DFT results

## tetragonal Al2ZnAgY (I4mm), same cell size and shape as YCuZnAl2
PBEsol results
lowest ω_opt(Γ) (< 0 if imaginary): 104.3 cm^-1

## monoclinic Mg4GeSe3S2 (Cm)
PBEsol results
lowest ω_opt(Γ) (< 0 if imaginary): 77.91 cm^-1

## trigonal Sn2Ge5Si (P3m1), uniaxially strained by +1.5% along [0001]
PBEsol results
lowest ω_opt(Γ) (< 0 if imaginary): 40.66 cm^-1

## tetragonal AlMnSi (I4mm)
BEEF-vdW results
lowest ω_opt(Γ) (< 0 if imaginary): 302.5 cm^-1

## hexagonal Zr2As (P-62m)
PET-MAD-S 1.6 (machine-learned potential) results
lowest ω_opt(Γ) (< 0 if imaginary): 86.64 cm^-1

## monoclinic Se2O (C2)
rVV10 results
remark: doubtful: it relaxed to a cell whose proportions differ from the given one's by over 8%
lowest ω_opt(Γ) (< 0 if imaginary): 115.0 cm^-1

## orthorhombic Pb3SnC2Ge2 (Pmm2), +1.6% biaxial (001) strain at constant perpendicular cell length
PBEsol results
lowest ω_opt(Γ) (< 0 if imaginary): 28.25 cm^-1

## InGaS3 (Cmc21), +0.75% biaxial strain in the (010) plane
r2SCAN+D3(BJ) results
lowest ω_opt(Γ) (< 0 if imaginary): 43.36 cm^-1

## rhombohedral RbBrCl2 (R-3m)
HSE06 results
lowest ω_opt(Γ) (< 0 if imaginary): 42.45 cm^-1

## orthorhombic Sn2Pb2MgTe5 (Imm2)
MACE-MPA-0 (machine-learned potential) results
lowest ω_opt(Γ) (< 0 if imaginary): -63.78 cm^-1

## CaRhNi (Imma)
PET-OMat-S (machine-learned potential) results
lowest ω_opt(Γ) (< 0 if imaginary): 106.1 cm^-1

## SrUO4 (R-3m)
PBEsol+U results
lowest ω_opt(Γ) (< 0 if imaginary): 128.6 cm^-1
⟨ε_∞⟩: 5.420
direction-averaged n(0): 2.328
birefringence (n_e − n_o): -0.211

## BaScGaTe4 (P-42m)
MACE-MPA-0 (machine-learned potential) results
lowest ω_opt(Γ) (< 0 if imaginary): 32.76 cm^-1

## GaAl4P5 (I-4), -1.6% biaxial strain in the (001) plane
r²SCAN results
lowest ω_opt(Γ) (< 0 if imaginary): 137.0 cm^-1
directionally averaged lattice thermal conductivity κ_L at 300 K: 45.84 W m⁻¹ K⁻¹
lattice thermal conductivity perpendicular to the c axis at 300 K: 45.87 W m⁻¹ K⁻¹
lattice thermal conductivity in the c direction at 300 K: 45.80 W m⁻¹ K⁻¹
directionally averaged lattice thermal conductivity at 300 K without isotope scattering: 46.91 W m⁻¹ K⁻¹

## orthorhombic PdNb2Si2 (Immm), uniaxially strained by -0.75% along [100]
PET-OMat-S (machine-learned potential) results
lowest ω_opt(Γ) (< 0 if imaginary): 96.17 cm^-1

## orthorhombic Pt2Mo (Immm), ε = -1.5% along [100], all other strain components zero
MEAM (force field) results
lowest ω_opt(Γ) (< 0 if imaginary): 93.75 cm^-1